Sc₂ZnGa (Amm2) / r²SCAN / atomic volume: 19.3 Å3/atom
Ca2Zr5O12 (P-1) / PBE / atomic volume: 12.9 Å3/atom